DFT results

Tl2SrMgF6 [C2/m] was studied in DFT (r2SCAN), where its principal EFG component Vzz at the Tl site equals 2.06 ×10²¹ V/m², its asymmetry parameter η of the Tl EFG tensor equals 0.02, its principal EFG component Vzz at the Sr site equals -3.54 ×10²¹ V/m², its asymmetry parameter η of the Sr EFG tensor equals 0.67, its magnitude of the Sr quadrupole coupling constant equals 26.1 MHz and its highest Sr NQR frequency equals 4.19 MHz.
Within DFT (r2SCAN), BaNiGa3 [I4mm] is found to have a principal EFG component Vzz at the Ba site of 5.02 ×10²¹ V/m², an asymmetry parameter η of the Ba EFG tensor of 0.00, a magnitude of the Ba quadrupole coupling constant of 28.6 MHz, a highest Ba NQR frequency of 14.3 MHz, a principal EFG component Vzz at the Ni site of -0.60 ×10²¹ V/m² and an asymmetry parameter η of the Ni EFG tensor of 0.00.
Lu2MgCrO6 [P-1] was studied in r2SCAN+U, where its principal EFG component Vzz at the Lu site equals -18.9 ×10²¹ V/m², its asymmetry parameter η of the Lu EFG tensor equals 0.51, its magnitude of the Lu quadrupole coupling constant equals 1594 MHz, its highest Lu NQR frequency equals 332 MHz, its principal EFG component Vzz at the Mg site equals 1.54 ×10²¹ V/m² and its asymmetry parameter η of the Mg EFG tensor equals 0.36.
InGa5Al [P4/mmm] was studied in DFT (r2SCAN), where its principal EFG component Vzz at the In site equals -6.57 ×10²¹ V/m², its asymmetry parameter η of the In EFG tensor equals 0.00, its magnitude of the In quadrupole coupling constant equals 123 MHz, its highest In NQR frequency equals 20.4 MHz, its principal EFG component Vzz at the Al site equals -0.14 ×10²¹ V/m² and its asymmetry parameter η of the Al EFG tensor equals 0.00.